Calculated properties

With r²SCAN, we obtain for IK3O5 (space group P4/nmm) an average Bader volume per K atom of 19.6 Å^3, an average Bader volume per I atom of 11.1 Å^3 and an average Bader volume per O atom of 17.6 Å^3.
Calculations on strontium tin chloride (SrSn3Cl8) (space group Pm-3m) with r2SCAN+rVV10 yield an average Bader volume per Sr atom of 18.4 Å^3, an average Bader volume per Sn atom of 21.9 Å^3 and an average Bader volume per Cl atom of 29.4 Å^3.
Calculations on BaSrMg2Bi4 (space group I4mm) with r2SCAN+rVV10 yield an average Bader volume per Ba atom of 29.7 Å^3, an average Bader volume per Sr atom of 21.6 Å^3, an average Bader volume per Mg atom of 8.0 Å^3 and an average Bader volume per Bi atom of 48.7 Å^3.
With r²SCAN, we obtain for Al2Te2O7 (space group C2/c) an average Bader volume per Al atom of 3.5 Å^3, an average Bader volume per Te atom of 18.1 Å^3 and an average Bader volume per O atom of 16.2 Å^3.
Calculations on K2CdCr2O8·2H2O (space group P-1) with r²SCAN yield an average Bader volume per K atom of 19.1 Å^3, an average Bader volume per Cd atom of 14.5 Å^3, an average Bader volume per Cr atom of 7.3 Å^3, an average Bader volume per O atom of 17.3 Å^3 and an average Bader volume per H atom of 1.6 Å^3.
With r2SCAN+rVV10, we obtain for tantalum rhodium selenide (Ta2RhSe6) (space group C2/m) an average Bader volume per Rh atom of 18.2 Å^3, an average Bader volume per Ta atom of 12.9 Å^3 and an average Bader volume per Se atom of 25.6 Å^3.
Calculations on yttrium nickel boride (YNi3B2) (space group P6/mmm) with r²SCAN yield an average Bader volume per Y atom of 13.2 Å^3, an average Bader volume per Ni atom of 11.7 Å^3 and an average Bader volume per B atom of 9.0 Å^3.
With r²SCAN, we obtain for strontium calcium tin nitride (Sr3Ca4Sn3N2) (space group Cmmm) an average Bader volume per Sr atom of 20.0 Å^3, an average Bader volume per Ca atom of 15.6 Å^3, an average Bader volume per Sn atom of 50.5 Å^3 and an average Bader volume per N atom of 21.1 Å^3.
With r²SCAN, we obtain for half-Heusler PtSbYb an average Bader volume per Yb atom of 15.6 Å^3, an average Bader volume per Pt atom of 26.3 Å^3 and an average Bader volume per Sb atom of 28.9 Å^3.
With r2SCAN+U, we obtain for RbMnScF6 (space group P312) an average Bader volume per Rb atom of 27.7 Å^3, an average Bader volume per Mn atom of 10.3 Å^3, an average Bader volume per Sc atom of 8.2 Å^3 and an average Bader volume per F atom of 17.2 Å^3.
Calculations on Ta7Fe6B8 (space group P6/m) with r²SCAN yield an average Bader volume per Ta atom of 12.1 Å^3, an average Bader volume per Fe atom of 11.4 Å^3 and an average Bader volume per B atom of 9.0 Å^3.
With r2SCAN+rVV10, we obtain for potassium silver technetium bromide (KAgTcBr6) (space group P-31c) an average Bader volume per K atom of 21.8 Å^3, an average Bader volume per Ag atom of 20.4 Å^3, an average Bader volume per Tc atom of 13.9 Å^3 and an average Bader volume per Br atom of 37.5 Å^3.
With r²SCAN, we obtain for BaIn3Ga (space group Cmcm) an average Bader volume per Ba atom of 29.2 Å^3, an average Bader volume per In atom of 28.8 Å^3 and an average Bader volume per Ga atom of 25.0 Å^3.
With r²SCAN, we obtain for the Ca-Cu-Zn compound CaCu2Zn (space group P63/mmc) an average Bader volume per Ca atom of 15.4 Å^3, an average Bader volume per Cu atom of 19.9 Å^3 and an average Bader volume per Zn atom of 19.6 Å^3.
With r²SCAN, we obtain for O4Se3Sm4 (space group Amm2) an average Bader volume per Sm atom of 16.5 Å^3, an average Bader volume per O atom of 13.9 Å^3 and an average Bader volume per Se atom of 29.8 Å^3.
With r²SCAN, we obtain for the Mg-Ti-Co compound MgTiCo2 (space group Fm-3m) an average Bader volume per Mg atom of 4.9 Å^3, an average Bader volume per Ti atom of 10.4 Å^3 and an average Bader volume per Co atom of 18.7 Å^3.